DFT results

r2SCAN run on ScMgPtAg (F-43m) finished: cell volume per atom = 17.6 Å^3/atom